* Nd-doped monoclinic ZrO2 (P21/c) with Nd on 6.25% of cation sites and charge-compensating vacancies on 1.56% of O sites, clamped to the polar phase's (001) plane at 0% biaxial strain, in its own lowest orientation, one quasi-random Zr30Nd2O63 cell: r2SCAN+rVV10 (remark: not checked against measurements) shortest cell edge in the pseudocubic setting 5.083 Å, length of the middle pseudocubic axis 5.293 Å, pseudocubic long-axis length 5.295 Å
* rock-salt MgO, substitutional N impurity at the O site paired with a substitutional N impurity at the O site, charge +1, spin 1/2, about D2h symmetry, nucleus: O with 6 Mg at 2.06 to 2.15 Å, 3.35 Å from the atom with the most spin, mean of 8 alike: DD-PBE0 on HSE06 geometries (remark: this charge is never the stable one) ¹⁷O isotropic hyperfine coupling constant -0.66 MHz, electron–nuclear dipolar coupling constant T for ¹⁷O (A∥ = A_iso + 2T) -0.54 MHz, oxygen-17 quadrupole coupling constant (QCC) -0.69 MHz, atomic spin population (Voronoi partitioning) 0.002 electrons
* substitutional magnesium on an tantalum site in a-Ta75Si25, mean over sites: r²SCAN (remark: not checked against measurements; a learned potential made the glass; some hops end in hardly any well; sites were chosen for an easy hop of the host's atom) activation barrier for a jump into an adjacent vacant Ta site 0.17 eV, vacancy-assisted diffusion activation energy measured from the Ta self-diffusion value (difference of migration barriers, less the binding to the vacancy) -0.70 eV
* amorphous In-Ga-Zn oxide (In:Ga:Zn = 1:1:4), Zn atom (bonded to 4 O; 3.07 Å from the defect) at an O vacancy holding two H (charge +2; as one H on metal and a hydroxyl; the missing O was bonded to 2 In and 2 Zn; nearest metals In at 1.9 Å, Zn at 2.1 Å, Zn at 2.2 Å, Ga at 3.1 Å and In at 3.2 Å): LAK on r2SCAN geometries (remark: such values missed their lab check; a learned potential made the glass) zinc-67 quadrupolar coupling C_Q 16.0 MHz
* W_3 on Si(100)-(2×1) fully terminated by Cl at one Cl per dimer atom, lowest form found, including any reaction with the surface: GGA-PBEsol (remark: the same calculation in r2SCAN+rVV10 missed its lab check; it reacts with the surface, and a lower structure may well be missing) E_f/atom, referenced to the bulk metal 1.94 eV, mean adsorption energy per atom relative to free atoms (positive = exothermic) 7.20 eV
* α-Al2O3 [R-3c], Al vacancy paired with a substitutional Hf impurity at the Al site, charge +1, spin 3/2, about C1 symmetry, nucleus: Al with 6 O at 1.83 to 1.96 Å, 3.71 Å from the atom with the most spin: r2SCAN on HSE06 geometries (remark: the ground state is unsure) aluminum-27 nuclear quadrupole coupling eQV_zz/h -2.69 MHz, atomic spin population (Voronoi partitioning) -0.010 electrons
* wurtzite AlN with Li on 12.5% of the cation sites and V on 12.5% of the cation sites, stress-free, one quasi-random Al36Li6V6N48 cell, lowest unconstrained path found for polarization reversal in 48 formula units: HSE06 on r2SCAN+rVV10 geometries (remark: a structure wasn't relaxed in its final electronic state; a structure has almost no gap, so the k-mesh may be too coarse) calculated bandgap (at the transition state) 0.91 eV
* single Bi atom adsorbed at the B step edge (triangular microfacet) of Ru(0001): transition-state theory on RPBE with PBEsol's prefactor (remark: the same calculation in r2SCAN+rVV10 missed its lab check on barriers) terrace hopping rate per path at 25 °C 2.4e+09 s⁻¹, terrace hopping rate per path at 100 °C 8.3e+09 s⁻¹, terrace hopping rate per path at 250 °C 3.4e+10 s⁻¹
* amorphous In-Ga-O with In:Ga = 1:5, Ga atom (bonded to 4 O; 3.93 Å from the defect) at an O vacancy holding one H (charge +1; as H on metal; the missing O was bonded to 3 Ga; nearest metals Ga at 2.0 Å, Ga at 2.1 Å, Ga at 2.2 Å, In at 3.5 Å and In at 3.7 Å): r²SCAN (remark: such values missed their lab check; a learned potential made the glass) ⁷¹Ga quadrupolar coupling constant C_Q 15.0 MHz, electric field gradient asymmetry parameter 0.78
* bare β-Si3N4 (0001) surface, surface Si atom (bonded to 3 N, and to F of the adsorbate; 0.2 Å below the adsorbate-free surface's top heavy atom) beside reacted BF3 (split into BF2 (on N and Si) and F (on Si)), coverage 0.67 per nm²: r2SCAN+rVV10 (remark: the surface is metastable, as it has a lower form; other products may be lower) d_min(Si–N) 1.71 Å, longest Si-N bond distance 1.76 Å, surface–adsorbate Si–F bond length 1.57 Å
* amorphous Ga2O3, one N2 molecule, at one cell's lowest site, centred 0.77 Å from the nearest atom of the undisturbed glass, closest contact N to O 2.48 Å: r2SCAN+rVV10 (remark: not checked against measurements; a learned potential made the glass; bonds of the glass change) E(host + dissolved gas) − E(host) − E(free gas) 0.87 eV, ΔZPE of dissolution 0.06 eV
* reaction Si2H6* → SiH3SiH2* + H* on Si-terminated Mo3Si(110) precovered with 3.7 N(CH3)2 per nm², 1.35 nm² cell: rev-vdW-DF2 (remark: not checked against measurements; the layer rearranges into a higher form than its reference, and a lower one may exist; an adsorbate has partly split; an adsorbed state may be short-lived; the search may have missed a lower arrangement of the layer) reaction energy E_rxn, non-interacting separate adsorbates -0.28 eV
* (001)-oriented polar orthorhombic Hf0.5Zr0.5O2 (space group Pca2_1) between short-circuited (110)-oriented molybdenum electrodes, 8 cation planes thick, ordered alloy, bcc Mo strained to fit the film, abrupt single-domain model, polarization counted from cubic fluorite, with Hf in place of all the outermost cations at its top interface, polarized away from the top interface, at the interface that the polarization points away from: r2SCAN+rVV10 (remark: not checked against measurements) distance between the film's outermost cation plane and the first electrode plane 2.78 Å, interface-plane rumpling on the electrode side 0.28 Å, electrode Bader charge (half nearest the interface) 3.07 e/nm², average atoms-in-molecules (AIM) charge q(O) of the film's outermost oxygen -1.24 e, maximum O–cation rumpling at the film's termination (positive for O outward) 1.48 Å
* Ge_i in amorphous Ta2O5, Fermi level at mid-gap: HSE06 on r2SCAN geometries (remark: not checked against measurements; a learned potential made the glass) most stable charge state 4 e
* amorphous In-Ga-Zn oxide (In:Ga:Zn = 2:3:1), O atom (bonded to 3 Ga; 2.81 Å from the defect) at an O vacancy holding two H (charge +2; as one H on metal and a hydroxyl; the missing O was bonded to 1 In and 2 Ga; nearest metals Ga at 1.9 Å, In at 1.9 Å, Ga at 3.1 Å, Ga at 3.2 Å and Ga at 3.6 Å): HSE06 on r2SCAN geometries (remark: such values missed their lab check; a learned potential made the glass; includes a lasting rearrangement of the glass) ¹⁷O quadrupolar coupling constant C_Q -2.16 MHz
* product complex of the gas-phase ligand exchange Nb(N(CH3)2)5 + Si2H6 → NbH(N(CH3)2)4 + CH3N(CH3)SiH2SiH3, singlet: r2SCAN-D4//ωB97X-D3(BJ) (remark: not checked against measurements) enthalpy minus the summed enthalpies of the isolated reactants, all at 298 K 10.3 kJ/mol
* monoclinic ZrO2 [P21/c], substitutional Co impurity at the Zr site, charge 0, spin 5/2, about C1 symmetry, nucleus: O with 1 Co at 1.84 Å and 2 Zr at 2.11 to 2.18 Å, 1.84 Å from the atom with the most spin: HSE ¹⁷O isotropic hyperfine coupling constant -17.3 MHz, electron–nuclear dipolar coupling constant T for ¹⁷O (A∥ = A_iso + 2T) 3.39 MHz, oxygen-17 quadrupole coupling constant (QCC) -1.81 MHz, asymmetry parameter η 0.87, atomic spin population (Voronoi partitioning) 0.311 electrons, integrated s spin density inside the atomic PAW sphere 0.012 electrons
* RuO2 [P42/mnm], rutile-type structure, in shear on (010) along [001], other stresses relaxed: GGA-PBEsol true shear stress τ at γ = 1.4% 1.61 GPa, true shear stress τ at γ = 3.5% 4.05 GPa, true shear stress τ at γ = 7% 8.08 GPa, true shear stress τ at γ = 10.5% 12.1 GPa, true shear stress τ at γ = 14% 16.0 GPa, true shear stress τ at γ = 17.5% 19.9 GPa
* the aqueous cleavage of the Si-Ge bond of Si(GeH3)(OH)2-GeH3 (a cluster model of SiGe) by OH⁻, no further explicit waters, etchant at 1 mol/L, associative path: ωB97M-V/SMD//B3LYP-D4 (remark: this method missed its lab check; with so few waters the separated reactants lie too high, so the etchant seems too reactive) ΔE_elec of the product complex vs. separated reactants -168.1 kJ/mol
* h-BN [P63/mmc], substitutional Mg impurity at the B site paired with a substitutional Mg impurity at the B site, at the measured lattice, charge -2: r²SCAN net Bader charge of one boron atom located 3.5 Å from the centre of the defect 2.21 e, net Bader charge of one nitrogen atom located 3.6 Å from the centre of the defect -2.21 e, net Bader charge of one boron atom located 3.9 Å from the centre of the defect 2.21 e
* BP (F-43m) with Be on 1.56% of the B sites (6.7×10²⁰ cm⁻³), periodic array of neutral dopants, at the undoped r2SCAN lattice, no spin-orbit coupling: r²SCAN (remark: not checked against measurements) Fermi energy measured down from the top of the valence band in the dopant-free host with as many holes and a uniform neutralizing background 0.229 eV
* thermal ALD of CuAl on Al/Cu-terminated η2-CuAl(001) (axes b < c < a) from Cu(hfac)(vtms), then Al(CH3CH(CH2)CH3)3, doses: 10 Pa for 2 s then 100 Pa for 10 s, with 5 s purges, hfac: hexafluoroacetylacetonate, vtms: vinyltrimethylsilane, SiC5H12: a mean-field microkinetic model on rev-vdW-DF2 (worse than guessing on published processes) (remark: this model missed its lab check; the precursor already loosens a ligand as it lands; the model has no sink for the precursor's carbon, so any that stays limits growth; saturation is unsure, as dense layers rebuild the surface; the cycles deposit an excess of the co-reactant's metal, off the film's composition, with solid Al2O3 favoured; the co-reactant alone keeps depositing its own metal) net areal density of Al atoms added per cycle at 400 °C 6.8e+06 atoms/nm², net areal density of Cu atoms added per cycle at 400 °C 0.34 atoms/nm²
* (101) face of α-cristobalite (SiO2) bearing 4.9 single silanols (≡Si–OH) per square nanometre, reaction Ta-O-H* + InMe3 → Ta-O-InMe2* + CH4 (next cycle's ligand exchange; following O-H* + TaCl5 → O-TaCl4* + HCl and then O-TaCl4* + H2O → O-TaCl3(OH)* + HCl and then O-TaCl3(OH)* + H2O → O-TaCl2(OH)2* + HCl and then O-TaCl2(OH)2* + H2O → O-TaCl(OH)3* + HCl and then O-TaCl(OH)3* + H2O → O-Ta(OH)4* + HCl; the grafted Ta is bonded to one O and one OH of the surface), 1.63 nm² cell: r2SCAN+rVV10 slab HOMO energy vs. vacuum before reaction -7.53 eV, slab LUMO energy relative to vacuum before the reaction step -1.79 eV, energy of the slab's highest occupied state with respect to vacuum after reaction and desorption of any gaseous byproduct -6.52 eV, energy of the slab's lowest unoccupied state relative to the vacuum level after reaction and removal of any gas-phase product -1.64 eV
* the reaction AlH3(N(CH3)3)* → AlH2(N(CH3)3)* + H* on Al-terminated θ-CuAl2(001) precovered with 2.2 hfac per nm², 1.83 nm² cell, hfac: hexafluoroacetylacetonate: rev-vdW-DF2 (remark: the layer has a lower arrangement that the search missed; counts from the reactant's rearranged layer; the top may be too high, as its layer is in a higher form than the reactant's; the search may have missed a lower arrangement of the layer) transition-state Al–H bond length for the bond being broken 2.68 Å, magnitude of the imaginary frequency at the transition state in the rigid-slab approximation 424 cm^-1, net Bader charge of the adsorbate at the transition state -1.04 e, ΔE_ZPE‡ for the forward reaction -0.12 eV
* polar orthorhombic (Pca21) Hf0.5Zr0.5O2 with N on 3.12% of the anion sites and compensating vacancies on 1.56% of the O sites, clamped to the polar phase's (111) plane at -2% biaxial strain, in its own lowest orientation, one quasi-random Hf16Zr16O61N2 cell: DFT-LDA (remark: not checked against measurements) shortest cell edge in the pseudocubic setting 4.976 Å, length of the middle pseudocubic axis 4.999 Å, pseudocubic long-axis length 5.155 Å
* initially unpassivated rhodium (100) surface with iodine adsorbed to an areal density of 0.9 atoms/nm², 1.15 nm² cell: r2SCAN+rVV10 (remark: its electronic state is in doubt) number of broken back bonds per cell 0
* H/Si0.5Ge0.5(100)-(2×1) at a coverage of 1 H per dimer atom, recoil ejection of SiH from the surface, kick along the outward normal to the group SiH as a whole, which has 2 Si-Si and 1 Si-Ge bonds to the surface and whose Si lies 1.54 Å below the highest atom, 1.22 nm² cell at 0 K: r²SCAN (remark: not checked against measurements) E_removal (neutral SiH to infinite separation, unrelaxed) 6.94 eV
* Si(OH)2F-GeH3 + H2O2 reaction in water (Si–Ge bond oxidation, cluster model of SiGe), 3 further explicit waters, etchant at 1 mol/L, multistep oxidation: PBE0-D3(BJ)/SMD//B3LYP-D4 (remark: this method missed its lab check) Gibbs free energy of the reactant complex relative to the separated reactants at 25 °C 13.0 kJ/mol, relative Gibbs energy of the intermediate adduct (25 °C, separated reactants taken as zero) 53.2 kJ/mol, free energy of the second transition state (formation of the Ge-O bond, cleavage of the Si-Ge and O-O bonds and hydrogen transfer) with respect to the isolated reactants at 25 °C 68.8 kJ/mol, ΔGPC relative to isolated reactants (T = 25 °C) -444.4 kJ/mol
* MoC [P-6m2], Sn diffusion via vacancies, on Mo's site, paired with a vacancy of Mo: RPBE on r2SCAN geometries (remark: not checked against measurements; activation energies built on it missed their lab check) migration barrier within the (001) plane 3.61 eV, upper bound on the migration barrier for three-dimensional diffusion 3.67 eV, highest transition-state energy among the impurity hops, referenced to the ground-state impurity–vacancy complex 1.60 eV
* an O vacancy near the interface of SiO2 on Si(001) (model 3), 0.9 Å into the Si from interface 1, total charge +1, reaction: Si-H-Si → Si-Si + H on a nearby anion: HISS (remark: one path at one site in one model; not checked against measurements) Ea,fwd 2.01 eV, reverse activation energy 1.19 eV, reaction energy 0.81 eV
* amorphous InGaZnO4 of low density (4.75 g/cm³), In atom (bonded to 5 O; 2.80 Å from the defect) at an O vacancy (charge +2; the missing O was bonded to 3 In and 1 Ga; nearest metals In at 2.0 Å, In at 2.2 Å, Ga at 2.4 Å, In at 2.8 Å and Zn at 3.6 Å): LAK on r2SCAN geometries (remark: such values missed their lab check, which had only other elements; a learned potential made the glass; includes a lasting rearrangement of the glass) ¹¹⁵In nuclear quadrupole coupling constant (C_Q) 153 MHz
* amorphous indium gallium zinc oxide with an atomic ratio of In:Ga:Zn = 2:1:1, O atom (bonded to 1 In, 1 Ga and 1 Zn; 3.87 Å from the defect) at interstitial H (charge +1; as a hydroxyl; nearest metals Zn at 2.5 Å, In at 2.5 Å, Ga at 2.7 Å, In at 2.7 Å and In at 2.9 Å): r²SCAN (remark: not checked against measurements; a learned potential made the glass; includes a lasting rearrangement of the glass; without the cell's charged background, about 0.2 eV higher per unit of positive charge; with the core hole its sign may differ) initial-state oxygen 1s core-electron binding energy minus its mean value in the film without defects -0.46 eV, initial-state oxygen 1s core-electron binding energy minus that of the same atom without the defect 0.04 eV